1. RaPdCd (P-62m): DFT-PBE calculated density 8.36 g/cm³, crystal binding energy relative to isolated atoms 2.35 eV atom⁻¹, Fermi-level density of states 0.39 per eV per atom
2. cupric fluoride (CuF2) (P21/c): DFT-r2SCAN calculated density 5.00 g/cm³, E_hull (compound itself excluded from the hull) 26 meV per atom, crystal binding energy relative to isolated atoms 3.69 eV atom⁻¹
3. LiScTe2 (P-3m1): r2SCAN+rVV10 calculated density 4.99 g/cm³, E_hull (compound itself excluded from the hull) -52 meV per atom, crystal binding energy relative to isolated atoms 4.11 eV atom⁻¹
4. Ca3Y(BO3)3 (Amm2): DFT-r2SCAN calculated density 3.29 g/cm³, E_hull (compound itself excluded from the hull) 44 meV per atom, crystal binding energy relative to isolated atoms 6.58 eV atom⁻¹